Simulation summary

r2SCAN run on InGaSnO5 (P2/m), (10-1) surface finished: specific surface energy = 0.98 J/m²
r2SCAN run on monoclinic silver tellurite (Ag2TeO3) (P21/c), (011) face finished: specific surface energy = 0.31 J/m²
r2SCAN run on (01-18) rhombohedral InSbTe2 surface (R3m) finished: specific surface energy = 0.18 J/m²
r2SCAN+rVV10 run on (210) cubic Ca3NF3 surface (Pm-3m) finished: specific surface energy = 1.06 J/m²
r2SCAN+rVV10 run on (010) monoclinic AlAgTeS surface (Cc) finished: specific surface energy = 0.48 J/m²
r2SCAN+rVV10 run on (100) tetragonal BiHg8 surface (I4/mmm) (remark: perhaps lowered by a distortion) finished: specific surface energy = 0.39 J/m²
r2SCAN+rVV10 run on (132) orthorhombic Ga5P3Se3 surface (Pmm2) finished: specific surface energy = 0.84 J/m²
r2SCAN run on (121) tetragonal BeAg2SiTe4 surface (I-4) finished: specific surface energy = 0.37 J/m²
r2SCAN run on (001) orthorhombic Zn9Ni2Sc3 surface (Immm), no spin finished: specific surface energy = 1.11 J/m²
r2SCAN run on VFe3Si2 (P-3m1), (10-13) surface finished: specific surface energy = 2.34 J/m²
r2SCAN+rVV10 run on (201) monoclinic Al2TeSe2 surface (Cc) finished: specific surface energy = 0.45 J/m²
r2SCAN run on (10-11) hexagonal ZnSc2N surface (P63/mmc) finished: specific surface energy = 1.27 J/m²
r2SCAN run on (132) tetragonal BeCd4Te5 surface (I-4) finished: specific surface energy = 0.29 J/m²
r2SCAN+rVV10 run on Sr2CuGa (R3m), (0001) surface finished: specific surface energy = 0.31 J/m²
r2SCAN+rVV10 run on (10-14) calcite-type aluminum orthoborate surface finished: specific surface energy = 1.29 J/m²
r2SCAN run on (010) monoclinic Cd2K3SbO6 surface (C2/m) finished: specific surface energy = 0.64 J/m²
r2SCAN run on (01-12) rhombohedral Co9ZrSc2 surface (R-3m) finished: specific surface energy = 2.12 J/m²
r2SCAN run on (100) spinel magnesium chromite surface finished: specific surface energy = 1.61 J/m²
r2SCAN run on (201) monoclinic MoTa6 surface (C2/m) finished: specific surface energy = 2.80 J/m²
r2SCAN+rVV10 run on (01-12) rhombohedral Sb3SiSe6 surface (R3) (remark: perhaps lowered by a distortion) finished: specific surface energy = 0.20 J/m²
r2SCAN run on ScFe2 (Fd-3m), (211) surface finished: specific surface energy = 2.10 J/m²
r2SCAN run on (201) monoclinic Hf3Sc2N4 surface (C2/m) finished: specific surface energy = 1.95 J/m²
r2SCAN run on Ba3MoO6 (P21/c), (11-3) surface finished: specific surface energy = 0.62 J/m²
r2SCAN run on (121) orthorhombic CsSbTeO6 surface (Imma) (remark: may be polar) finished: specific surface energy = 1.29 J/m²
r2SCAN+rVV10 run on (100) orthorhombic Dy2TeSe2 surface (Pnma) finished: specific surface energy = 0.65 J/m²
r2SCAN run on (110) orthorhombic Zn5Fe3 surface (Cmmm) finished: specific surface energy = 1.62 J/m²
r2SCAN run on (111) cubic Cu3AsS4 surface (P-43m) finished: specific surface energy = 0.34 J/m²
r2SCAN run on (100) orthorhombic Cd3CaO4 surface (Imm2) finished: specific surface energy = 0.89 J/m²
r2SCAN run on X2-Sc2SiO5 (C2/c), (110) surface finished: specific surface energy = 1.17 J/m²
r2SCAN run on (010) orthorhombic InZn2CuS4 surface (Pmn21) finished: specific surface energy = 0.48 J/m²
r2SCAN run on orthorhombic lutetium disilicide (LuSi2) (Cmcm), (010) face finished: specific surface energy = 1.27 J/m²
r2SCAN run on (110) triclinic AlGd3O6 surface (P-1) finished: specific surface energy = 0.89 J/m²